{"formula": "amorphous InGaZnO₄", "case": "O atom (bonded to 1 In, 1 Ga and 1 Zn at 1.80 to 2.10 Å), defect-free, quenched sample 3", "xc": "HSE06 on r2SCAN geometries", "remark": "such values missed their lab check; a learned potential made the glass", "electric quadrupole coupling constant C_Q of the O-17 nucleus [MHz]": 5.73}